Simulation summary

Within DFT (PBE), the (100) surface of NbWCr2N2 [P4/nmm] (7.5 Å film) (remark: doubtful) is found to have an average nearest-neighbor distance ⟨d_NN⟩ of 2.001 Å, a z_max − z_min of the slab's atomic positions of 6.463 Å and a minimum interatomic distance of 1.851 Å.

rhombohedral Cd2 S1 Se1 (112̄0) [R3̄m, No. 166] (4.0 Å thick film) was studied in DFT (PBE), where its average nearest-neighbor distance ⟨d_NN⟩ equals 2.531 Å, its z_max − z_min of the slab's atomic positions equals 2.520 Å and its minimum interatomic distance equals 2.504 Å.